Computed values

Compound & Space group & System & Functional & Remark & Result \\
\hline
zinc-blende InP & F-43m & N on P's site next to interstitial H, charge 0, spin 1/2, about C3v symmetry, nucleus: P with 4 In at 2.56 to 2.59 Å, 4.92 Å from the atom with the most spin, mean of 6 alike & PBEsol on HSE06 geometries & the isotropic part lacks core polarization; in a test radical the isotropic part was over 25% off the all-electron value & ³¹P isotropic hyperfine interaction a$_{iso}$ 10.0 MHz; anisotropic part of the ³¹P hyperfine tensor, (A∥ − a$_{iso}$)/2 2.04 MHz \\
In-site-doped InSb (F-43m) with 9.0×10²⁰ Ge atoms per cm³ (6.25% of that sublattice) & - & non-SOC calculation, ordered array of charge-neutral dopants, undoped r2SCAN+rVV10 cell parameters & TASK on r2SCAN geometries & not checked against measurements; one dopant per cell can't show mixed charge states & number of conduction electrons per impurity atom 1 \\
amorphous oxide of In and Ga in the atomic ratio 1:2 & - & nearest metal to an H on metal at interstitial H (charge -1) & r2SCAN ΔSCF & not checked against measurements; a learned potential made the glass; without the cell's charged background, about 0.2 eV higher per unit of positive charge; some sites include a lasting rearrangement of the glass; most sites probably have a lower form & lowest In 3d chemical shift from the mean indium binding energy in the defect-free film (10 sites where the atom is indium) -0.69 eV; highest indium 3d binding-energy shift among the 10 sites occupied by indium, with that element's mean in the defect-free film taken as zero 0.29 eV; In 3d XPS binding energy shift from the indium average of the defect-free film, mean of the 3 sites coordinated to 4 O and 1 H -0.01 eV; In 3d XPS binding energy shift from the indium average of the defect-free film, mean of the 6 sites coordinated to 5 O and 1 H -0.19 eV \\
In-N bond breaking by HF(aq) plus H$_{3}$O⁺(aq) in InN modeled as an In(OH)$_{2}$(H$_{2}$O)-NHIn(OH)$_{2}$(H$_{2}$O) cluster & - & route starting with metal binding of the new group, in 1 M pre-associated etchant with 3 extra explicit solvent waters & LC-ωPBE-D3(BJ)/SMD//B3LYP-D4 & this method missed its lab check; the metal has fewer neighbors than in many solids, so may react far more easily than its film; the metal may hold too few waters; ωB97M-V's barriers on metals are below measured ones; forms with a further bridge, which can be much lower, were left out & log10 of the Eyring rate constant per bond (s⁻¹) at 25 °C and 1 M preassociated etchant -0.4 \\